First-principles data

At the rev-vdW-DF2 level, the Al(CH3)2/Al3Sc(111) adsorption system (Al/Sc-terminated, precovered with 10.3 Sc atoms nm⁻²) (1.16 nm² cell) shows a shortest interfacial Al–Sc bond, adsorbate Al to surface Sc of 2.74 Å, a shortest interfacial C–Sc bond, adsorbate C to surface Sc of 2.36 Å, a d(Al–C) in the adsorbate of 2.12 Å and a d_max(C-H) within the adsorbate of 1.12 Å.